Calculated properties

Formula	Symmetry	System	Method	Remark	Result
monoclinic HfO2	P21/c, monoclinic	vacant oxygen site (Va(O)), charge -2, spin 1, on the O site with 4 Hf at a mean 2.20 Å, about C1 symmetry, nucleus: Hf with 6 O at 2.05 to 2.29 Å, 3.3 Å from the atom with the most spin	r²SCAN on HSE06 geometries	the ground state is unsure	net spin within the atom's Voronoi cell 0.279 electrons
(2×2)-O/Ru(0001) (0.25 ML, hcp hollow)	-	C atom (in CH3Al; bonded to 3 H and Al) of reacted AlHMe2 (split into CH4Al (on O and Ru) and CH3 (on Ru)), coverage 0.99 × 10¹⁴ cm⁻²	r²SCAN ΔSCF on r²SCAN+rVV10 geometries	its lab check passed, but had no case like this; other products may be lower; the hole is probably overscreened in this small cell	carbon 1s electron binding energy below the Fermi level after calibration against a single experimental peak 283.73 eV
quartz (SiO2)	P3221, trigonal	substitutional carbon on the oxygen site adjacent to substitutional magnesium on the silicon site (C(O)–Mg(Si)), charge 0, spin 1, about C1 symmetry, nucleus: O with 2 Si at 1.62 Å, 2.97 Å from the atom with the most spin	DD-PBE0 on HSE06 geometries	the ground state is unsure	¹⁷O hyperfine coupling (A_xx + A_yy + A_zz)/3 -7.90 MHz; uniaxial hyperfine constant b of the oxygen-17 nucleus (A∥ = a + 2b) -0.97 MHz; ¹⁷O C_Q -6.08 MHz; net spin within the atom's Voronoi cell 0.014 electrons
Si0.5Ge0.5(100)-(2×1):H with one H per dimer atom	-	C atom (in C5H11O2; bonded to 3 H and C; one of 3 alike) of reacted tBuCOOH (turned into C5H11O2 (with H from the slab, on Si)), coverage 0.82 × 10¹⁴ cm⁻²	r²SCAN ΔSCF on r²SCAN+rVV10 geometries	one random arrangement of the alloy; other products may be lower	C 1s core-level binding energy (CLBE, from the surface's pre-adsorption vacuum level, aligned to one measured peak) 289.72 eV